First-principles data

At the DFT-r2SCAN level, ScSbGa2O6 (R3, no. 146) (at the lattice parameters of ScSbIn2O6) shows a theoretical band gap of 2.39 eV.
According to DFT-HSE06, RhBiS (P213, no. 198) (pressurized to 3 GPa) has a theoretical band gap of 0.95 eV.
At the DD-PBE0 level, rhombohedral Ba2BiSbO6 shows a theoretical band gap of 3.16 eV.
At the r²SCAN0 level, CuGeF4 (C2/c, no. 15) (pressurized to 6 GPa) shows a theoretical band gap of 4.43 eV.
According to DFT-HSE06, MgHg2Zn2Se5 (I-4m2) has a theoretical band gap of 1.35 eV.
At the DFT-r2SCAN level, MnFe2Pt2Pd5 (P4mm, no. 99) shows a theoretical band gap of 0.00 eV.
According to CAM-B3LYP, MgV2O2F8 (C2/m, no. 12) (biaxial ε∥ = +2%, (001) plane) has a theoretical band gap of 8.83 eV.
At the DFT-r2SCAN level, CsLaS2 (R-3m, no. 166) (biaxial ε∥ = -0.8%, (11-20) plane) shows a theoretical band gap of 2.81 eV.
According to DFT-HSE06, SiC (P-4m2, no. 115) (biaxial ε∥ = +0.5%, (001) plane) has a theoretical band gap of 0.00 eV. When unstrained SiC (4H, P63mc) is measured, the band gap is 3.25 eV (298 K).
According to B1WC, CCl2F2 (Fdd2, no. 43) (pressurized to 3 GPa) has a theoretical band gap of 7.33 eV.
At the DFT-HSE06 level, Zr5Mo2 (I4/mmm, no. 139) shows a theoretical band gap of 0.00 eV.
At the r²SCAN+SOC level, Ag2Tl (Cmcm, no. 63) shows a theoretical band gap of 0.00 eV.
At the HSE12s level, CoRuNi16 (C2/m) (on the lattice of CoRuCu16) shows a theoretical band gap of 0.00 eV.
At the DFT (LDA) level, ReCl6 (P-31m) (-1% biaxial strain in the (0001) plane) shows a theoretical band gap of 0.00 eV.
At the SCAN+rVV10 level, Sb2S2Te (I4/mmm, no. 139) shows a theoretical band gap of 0.00 eV.
At the DFT-r2SCAN level, Pt2NiAgAl8 (P2/m, no. 10) shows a theoretical band gap of 0.00 eV.